Compound & System & Functional & Remark & Result \\
\hline
interstitial H in amorphous InGaZnO4 (cooled at 3 K/ps) & 168-atom sample no. 2, Fermi level at the conduction band minimum, against ½H2 & HISS & a learned potential made the glass; the activation energy is too high, to judge by measurements; the highest saddle's energy is only estimated & lowest formation energy plus long-range migration barrier (charge +1) 0.89 eV \\
V_O in a-Ga$_2$O$_3$ & simulation cell of 180 atoms, sample ID 4, Fermi level at the conduction band bottom, energies vs. ½O$_2$ & HSE06 & a learned potential made the glass; not checked against measurements; corrected for the glass's own relaxation; a lower path may be missing & lowest formation energy plus long-range migration barrier (charge +2) 5.12 eV \\
V_O defect in amorphous In-Ga oxide, In/Ga = 3/1 & simulation cell of 180 atoms, sample ID 7, Fermi level at the conduction band bottom, energies vs. ½O$_2$ & HISS & a learned potential made the glass; not checked against measurements & lowest formation energy plus long-range migration barrier (charge +2) 3.92 eV \\
interstitial H in a non-crystalline In-Ga-Zn mixed oxide (In:Ga:Zn = 10:1:1 by moles of metal) & simulation cell of 177 atoms, sample ID 5, Fermi level at the conduction band bottom, energies vs. ½H$_2$ & HSE06 (relaxed in HSE06) & a learned potential made the glass; the activation energy is too high, to judge by measurements & lowest formation energy plus long-range migration barrier (charge +1) -0.28 eV \\
interstitial H in a non-crystalline In-Ga-Sn mixed oxide (In:Ga:Sn = 4:1:1 by moles of metal) & simulation cell of 155 atoms, sample ID 1, Fermi level at the conduction band bottom, energies vs. ½H$_2$ & HSE06 & a learned potential made the glass; the activation energy is too high, to judge by measurements & lowest formation energy plus long-range migration barrier (charge +1) -0.05 eV \\
V_O defect in amorphous Ga-Zn oxide, Ga/Zn = 1/5 & simulation cell of 150 atoms, sample ID 2, Fermi level at the conduction band bottom, energies vs. ½O$_2$ & r2SCAN & a learned potential made the glass; not checked against measurements & lowest formation energy plus long-range migration barrier (charge +2) 4.04 eV \\
an O vacancy in amorphous In-Ga oxide (In:Ga = 2:1) & mean over samples, Fermi level at the conduction band minimum, against ½O2 & HSE06 (relaxed in HSE06) & a learned potential made the glass; not checked against measurements & lowest formation energy plus long-range migration barrier (charge +2) 2.73 eV \\
H_i in a-In-Ga-O (In:Ga = 1:1) & simulation cell of 180 atoms, sample ID 2, Fermi level at the conduction band bottom, energies vs. ½H$_2$ & HSE06 & a learned potential made the glass; the activation energy is too high, to judge by measurements; the highest saddle's energy is only estimated & lowest formation energy plus long-range migration barrier (charge +1) 0.25 eV \\
oxygen vacancy in amorphous indium–gallium–zinc oxide (In:Ga:Zn atomic ratio 1:3:6) & simulation cell of 154 atoms, sample ID 4, Fermi level at the conduction band bottom, energies vs. ½O$_2$ & HISS & a learned potential made the glass; not checked against measurements; corrected for the glass's own relaxation & lowest formation energy plus long-range migration barrier (charge +2) 4.98 eV \\
an O vacancy in amorphous Ga-Zn oxide (Ga:Zn = 1:1) & 162-atom sample no. 6, Fermi level at the conduction band minimum, against ½O2 & HSE06 & a learned potential made the glass; not checked against measurements & lowest formation energy plus long-range migration barrier (charge +2) 5.08 eV \\
H_i in a-In-Ga-O (In:Ga = 1:5) & simulation cell of 180 atoms, sample ID 2, Fermi level at the conduction band bottom, energies vs. ½H$_2$ & HSE06 & a learned potential made the glass; the activation energy is too high, to judge by measurements & lowest formation energy plus long-range migration barrier (charge +1) 0.88 eV \\
an O vacancy in amorphous In-Ga-Zn oxide (In:Ga:Zn = 1:1:2) & 162-atom sample no. 1, Fermi level at the conduction band minimum, against ½O2 & r2SCAN & a learned potential made the glass; not checked against measurements; corrected for the glass's own relaxation & lowest formation energy plus long-range migration barrier (charge +2) 3.33 eV \\